{"formula": "amorphous indium gallium oxide with an atomic In:Ga ratio of 2:1", "case": "O atom (bonded to 2 In and 1 Ga; 2.58 Å from the defect) at interstitial H (charge +1; as a hydroxyl; nearest metals In at 2.5 Å, In at 2.6 Å, In at 2.7 Å, In at 2.7 Å and Ga at 3.2 Å)", "xc": "r2SCAN", "remark": "such values missed their lab check; a learned potential made the glass", "¹⁷O NMR quadrupolar coupling parameter C_Q [MHz]": 4.38, "η_Q": 0.37}
{"formula": "indium at the coincidence-lattice interface between Cu(111) and the C-terminated (-1-1-1) face of cubic 3C-SiC", "case": "solute coverage 1 atom per 0.72 nm², 13:9 coincidence cell, 13.9° rotation, SiC strained -1.4% and -1.4%", "xc": "RPBE", "remark": "the same calculation in r2SCAN missed its lab check; an idealized interface, with no sites tried inside the SiC", "ΔW_sep per solute atom (Rice-Wang), solute on the Cu fracture surface, negative for embrittlement [eV]": -0.85}